- ZrNbAs (I4/mmm), +1.6% biaxial strain in the (001) plane: optB88-vdW minimum optical phonon frequency ω_min at the Γ point (imaginary modes negative) 99.23 cm^-1